Computed values

According to r²SCAN, Cs2BiReO6 (space group R3m) has an electronic permittivity of 3.12, a lowest optical vibration at Γ of -25 cm⁻¹ and a highest vibration at Γ, with the longitudinal shift of 914 cm⁻¹.
At the r²SCAN level, O4 Sn1 W1 (space group P2<sub>1</sub>3, No. 198) shows an electronic permittivity of 4.25.
At the r²SCAN level, Al2TeSe4 (space group I4/m) shows an electronic permittivity of 7.99.